Calculated properties

1. Bi<sub>2</sub>Cl<sub>9</sub>Fr<sub>3</sub> (P-3m1), neutral chlorine vacancy, Cl-rich chemical potentials, position 6i, (x, y, z) = (0.17, 0.83, 0.66): r2SCAN+rVV10 formation energy 2.91 eV
2. franklinite (zinc iron oxide), neutral zinc vacancy, μ_Zn at the Zn-rich limit: r2SCAN+U formation energy 5.79 eV
3. dizinc stannate (Zn<sub>2</sub>SnO<sub>4</sub>) (Cmmm), neutral zinc vacancy, μ_Zn at the Zn-rich limit: DFT (r2SCAN) (remark: Another defect let the crystal relax to a form that is 15 meV per atom lower, so the crystal is unstable at 0 K, and these numbers are for the undistorted form) formation energy 5.00 eV
4. PdSbSe (P2<sub>1</sub>3), neutral selenium vacancy, μ_Se at the Se-rich limit: DFT (r2SCAN) formation energy 1.66 eV
5. V4As3 (C2/m), neutral As vacancy, site 4i at 0.36 0 0.02, As-rich: DFT (r2SCAN) formation energy 3.36 eV
6. RuSc<sub>2</sub>Y (P4/mmm), neutral scandium vacancy, μ_Sc at the Sc-rich limit: DFT (r2SCAN) (remark: ends as Ru on Sc's site beside a vacancy of Ru) formation energy 2.89 eV
7. cubic perovskite BaNbO<sub>3</sub>, neutral barium vacancy, μ_Ba at the Ba-rich limit: DFT (r2SCAN) formation energy 2.84 eV
8. CoCu<sub>2</sub>O<sub>2</sub>S<sub>2</sub>Sr<sub>2</sub> (I4/mmm), neutral strontium vacancy, μ_Sr at the Sr-rich limit: DFT (r2SCAN) formation energy 4.92 eV
9. LaIrSi3 (I4mm), neutral Si vacancy, site 2a at 0 0 0.59, Si-rich: DFT (r2SCAN) formation energy 1.83 eV
10. InMoO<sub>4</sub> (Cmmm), neutral indium vacancy, μ_In at the In-rich limit: r2SCAN+U formation energy 4.72 eV
11. SrTiO3 (P4mm), neutral O vacancy, site 1b at 0.5 0.5 0.02, O-rich: DFT (r2SCAN) formation energy 5.03 eV
12. N<sub>2</sub>SSc<sub>4</sub>Zn (P-6m2), neutral zinc vacancy, μ_Zn at the Zn-rich limit: DFT (r2SCAN) formation energy 1.15 eV
13. LiNbO3-type zinc metatitanate, neutral zinc vacancy, μ_Zn at the Zn-rich limit: DFT (r2SCAN) formation energy 5.88 eV
14. CoO<sub>14</sub>S<sub>2</sub>Te<sub>2</sub>Y<sub>2</sub> (P-1), neutral sulfur vacancy, μ_S at the S-rich limit: r2SCAN+U formation energy 8.82 eV
15. molybdenum monoboride (MoB) (I4<sub>1</sub>/amd), neutral molybdenum vacancy, μ_Mo at the Mo-rich limit: DFT (r2SCAN) formation energy 2.34 eV
16. GeN<sub>2</sub>Ti<sub>4</sub> (Cmcm), neutral germanium vacancy, μ_Ge at the Ge-rich limit: DFT (r2SCAN) formation energy 2.18 eV